Simulation summary

When CoGaAl2 (Cmcm) is calculated with DFT (r2SCAN), the θD^el is 461.8 K.
We ran DFT (r2SCAN) on TaAl6 (No. 12) and found that its θD^el is 407.5 K.
When KHfTe2 (R3m) is calculated with DFT (r2SCAN), the θD^el is 195.6 K.
When La3Au2Sn4 (No. 12) is calculated with DFT (PBEsol), the θD^el is 215.3 K.
We ran HISS on Sr2AsBr (No. 166) and found that its θD^el is 218.2 K.
We ran PET-OMAD-S (machine-learned potential) on Ga8B4AsPSb10 (No. 8) and found that its θD^el is 282.4 K.
When ScPb (No. 62) is calculated with DFT (r2SCAN), the θD^el is 198.4 K.
When LaTlS2 (R-3m) is calculated with DFT (PBEsol), the θD^el is 213.3 K.
We ran DFT (PBEsol) on ZrV2S (No. 63) (on the lattice of ZrTi2S) and found that its θD^el is 479.6 K.
When Ca3PbH2 (Cmcm) is calculated with DFT (r2SCAN), the θD^el is 298.1 K.
We ran DFT (PBEsol) on B2 PuTe and found that its θD^el is 200.5 K.
We ran DFT (PBEsol) on CaLaMg (No. 107) and found that its θD^el is 206.9 K.